## trigonal Ge1 Si2 (#164)
r²SCAN results
mean atomic volume: 20.9 Å3/atom

## orthorhombic Co1 Ir4 Ru3 (#38)
SevenNet-l3i5 (machine-learned potential) results
mean atomic volume: 13.9 Å3/atom

## La2Hf2O7 (P21)
SevenNet-0 (machine-learned potential) results
mean atomic volume: 14.4 Å3/atom

## triclinic Al2 Au3 Ga1 Ti3 Zn3 (#2), 56% unlike-species pairs, P-1 ordering
PET-OMAD-S (machine-learned potential) results
mean atomic volume: 15.3 Å3/atom